Computed values

- NaSnS2 [Fd-3m, no. 227]: r²SCAN+rVV10 majority-minus-minority spin polarisation of the current 0.00 %, RMS Fermi velocity vF,rms 3.62 10⁵ m/s, smallest principal plasma frequency 2.94 eV, ρ0λ 21.2 10⁻¹⁶ Ω m², best-axis ρλ product 21.2 10⁻¹⁶ Ω m², ρλ along the worst axis 21.2 10⁻¹⁶ Ω m²
- TaNbN2 [P-6m2, no. 187]: r2SCAN compression modulus 347 GPa
- BiO(IO3) [Pca2_1, no. 29]: r²SCAN+rVV10 formation enthalpy -0.86 eV per atom
- Os2TaAl [Fm-3m, no. 225], temperature: 300: r2SCAN Γ_4ph/Γ_total of heat-carrying phonons at room temperature (r2SCAN, BTE) 5.1 %, mean free path above which phonons carry half of the heat at room temperature (Boltzmann transport, r²SCAN) 117.3 nm
- TbFe6Sn4 [R-3m, no. 166], (01-12) facet: r2SCAN work function φ 4.55 eV
- Re2IrB6 [P-62m, no. 189]: r2SCAN TDDFT absorption depth at 30.4 nm 29.9 nm, TDDFT absorption depth at 58.4 nm 5.4 nm, TDDFT reflectance at 30.4 nm 1.24 %, TDDFT reflectance at 58.4 nm 46.1 %
- GaB4O6N [F-43m], no spin: r²SCAN+U compression modulus 275 GPa
- MgAl2TiO6 [R3], temperature: 300, grain: 20: Boltzmann equation in PET-MAD, on a structure that the potential relaxed and DFT didn't average lattice thermal conductivity at room temperature from the Boltzmann transport equation with a machine-learned potential 12.67 W/(m K), largest eigenvalue of the κl tensor at room temperature (MLIP + BTE) 13.31 W/(m K), lowest directional lattice thermal conductivity at room temperature from the Boltzmann transport equation with a machine-learning interatomic potential 11.40 W/(m K), ratio of largest to smallest principal lattice thermal conductivity at room temperature from the phonon Boltzmann equation with a machine-learnt potential 1.17, directionally averaged lattice thermal conductivity κL of the isotopically pure crystal at room temperature from the phonon BTE with an ML potential 12.76 W/(m K), mean ratio of phonon linewidth to phonon frequency at room temperature from the Boltzmann equation with MLIP force constants 1.37 %
- Ag2Sn [P-3m1, no. 164]: r²SCAN+rVV10 volumetric mass density 9.33 g cm⁻³, decomposition energy (negative if stable) 117 meV atom⁻¹, E_coh 3.15 eV per atom, electronic density of states at the Fermi level N(EF) 0.30 per eV per atom
- BaNb2O6 [Pbcn]: r2SCAN compression modulus 82 GPa
- TiSnO4 [Pc]: HSE06, on the structure from r²SCAN high-frequency dielectric constant (HSE06) 4.70
- KTa2RuTe3 [P21/m]: vdW-DF3-opt2 formation enthalpy -0.51 eV per atom